First-principles data

LDA run on SnHfO₄ in I-4m2, No. 119, neutral hafnium monovacancy, 30 atoms/cell finished: computed largest E_g near the Fermi energy = 2.668 eV, computed highest occupied to lowest unoccupied eigenvalue gap = 0.000 eV
r²SCAN run on AuPt₂Sr₄ in R-3m, No. 166, (0001) surface, 8.5-Å-thick slab finished: electronic DOS in a window of about ±0.2 eV centered on the Fermi energy = 0.445 states/eV per atom
r²SCAN run on BaAuZnGa2 in I-4m2, (100) surface, 6.9 Å film finished: computed band gap E_g = 0.00 eV
LDA run on Ga₅CoIr₆ in Immm, No. 71, (001) surface, 6.4-Å-thick slab (remark: doubtful) finished: electronic DOS in a window of about ±0.2 eV centered on the Fermi energy = 1.012 states/eV per atom, largest atomic spin magnetic moment = 0.587 Bohr magnetons